Calculated properties

compound	symmetry	functional	computed band-gap energy [eV]
ZrW₂TiC₄	#12	r²SCAN	0.00